Calculated properties

Formula & System & Method & Remark & Initial-state chemical shift of the gallium 2p binding energy, referenced to the perfect host, for the atom with the 3rd highest value among 3 distinct kinds located 3.0 Å from the centre of the defect [eV] & Gallium 2p initial-state chemical shift in binding energy, referenced to the perfect lattice, for the atom with the 2nd highest value among 3 distinct kinds lying 3.0 Å from the centre of the defect [eV] & Average Ga 2p BE shift vs. the defect-free crystal in the initial-state approximation (2 atoms 3.0 Å from the defect centre, highest-valued of 3 groups at this distance) [eV] & Initial-state contribution to the Ga 2p XPS binding-energy shift from the pristine crystal, averaged over 4 atoms 3.2 Å from the defect centre [eV] & Initial-state contribution to the Ga 2p XPS binding-energy shift from the pristine crystal, averaged over 2 atoms 3.6 Å from the defect centre [eV] & Initial-state contribution to the Ga 2p XPS binding-energy shift from the pristine crystal, averaged over 2 atoms 3.8 Å from the defect centre [eV] \\
\hline
GaN & beryllium incorporated on the gallium sublattice paired with a vacant nitrogen site, q = +2 & r2SCAN & such values missed their lab check, which had only other elements & 0.79 & 1.62 & 1.73 & 0.55 & 0.46 & 0.49 \\